According to revTPSS, ordered Zr0.25Ti0.75Si (Pm, #6) has a density of states within about 0.4 eV of the Fermi level of 0.395 states/eV per atom. According to rSCAN, ScAl (R-3m, #166) has a density of states within about 0.4 eV of the Fermi level of 0.429 states/eV per atom. According to PBE, B2 CoFe has a formation energy of -0.1 eV/atom. According to PBEsol, ordered SrSe0.75S0.25 (Pm-3m, #221) (remark: doubtful: it includes the strain energy of another functional's geometry) has an energy of mixing from SrSe and SrS in the Fm-3m structure of 10.27 meV/atom. At the PBE+D3(BJ) level, the (11-20) facet of lithium arsenide (P6/mmm, #191) (film 6.8 angstroms in thickness) shows a calculated band gap of 0.5 eV. At the LDA level, SnMoS4 (C2/m, #12) shows a density of states within about 0.4 eV of the Fermi level of 0.405 states/eV per atom. At the PBEsol level, a neutral Ir self-interstitial (Ir_i) in Mo3IrCuAl3 (P3m1, #156) (32-site supercell) shows a largest shift of a host atom of 2.812 Å. At the r2SCAN level, the (010) facet of GeSi2N4 (P21/m, #11) (film 4.4 angstroms in thickness) (remark: doubtful: it includes the strain energy of another functional's geometry) shows a surface energy of 2.9 J/m2. At the optB88-vdW level, a 2D sheet of GaAsP2Se6 (R3, #146) (2L) shows an ionization energy of 5.3 eV. At the PBE level, a neutral As self-interstitial (As_i) in MgCuAs (P4/nmm, #129) (24-site supercell) shows a density of states within about 0.4 eV of the Fermi level of 0.133 states/eV per atom. According to revPBE, TaW3S8 (Pmm2, #25) has a density of states within about 0.4 eV of the Fermi level of 0.216 states/eV per atom. In the lab, PbS (Fm-3m) shows an ionisation energy of 5 eV (photoemission threshold). According to HSE06, the (001) facet of galena (lead sulfide) (Fm-3m, #225) (film 8.9 angstroms in thickness) has an ionization energy of 4.7 eV. At the PET-MAD-S 1.6+D3(BJ) (machine-learned potential) level, the (11-20) facet of ordered In0.5Ga0.5P (P3m1, #156) (film 6.0 angstroms in thickness) shows a surface energy of 0.8 J/m2. At the PBE level, the (11-20) facet of BAlSb2 (R3m, #160) (film 8.1 angstroms in thickness) shows an electron affinity of 4.3 eV. At the r2SCAN level, In incorporated on the Cd sublattice (InCd) (site 2 of 2) in ordered Mg0.5Cd0.5Se0.25Te0.75 (Cm, #8) (25% In substitution) shows a lattice constant a of 16.71 Å, a lattice constant b of 4.522 Å, a lattice constant c of 7.934 Å, a mean distance from the doped site to its 4 nearest neighbours of 2.916 Å and a change in volume per atom of 2.020 %. According to MACE-MPA-0 (machine-learned potential), PdNi (C2/m, #12) has a bulk modulus of 168 GPa.